r2SCAN+rVV10 predicts that a (001)-oriented K7AsS2 surface (Imma, No. 74) (remark: about 0.8 eV less on a face of like energy; the crystal distorts in a learned potential) has an electron affinity χ from a semilocal functional of 1.94 eV and a semilocal ionization energy of 2.56 eV. DD-r2SCANH with spin-orbit coupling predicts that Ba4Al6O14 (R3m, No. 160) has a DD-r2SCANH minimum direct gap minus fundamental gap of 0.00 eV. r2SCAN+rVV10 gives K7Ga9S16 (P1) a formation energy per atom of -1.16 eV/atom. r²SCAN gives Nb2AlLi7O10 (P-1, No. 2) a separation between the self-trapped electron level and the bottom of the conduction band of 1.92 eV, an electron self-trapping energy of 0.80 eV and a depth of the self-trapped electron level on Nb of 1.92 eV. r2SCAN+U gives Cs3Mo2O8 (C2/m) an atomic volume of 21.4 Å3/atom. r²SCAN gives TlInWO6 (P321) an electron self-trapping energy of 0.21 eV and a separation between the self-trapped electron level and the bottom of the conduction band of 0.99 eV. r²SCAN gives Co2Ni5Al (P4/mmm) an atomic volume of 10.8 Å3/atom. RPBE gives V2Al6ScBe2CsO18 (R-3m, No. 166) (compare: mixture) a volume calculated with the RPBE functional of 12.78 Å3/atom and a ΔEf (RPBE) of -2.657 eV/atom.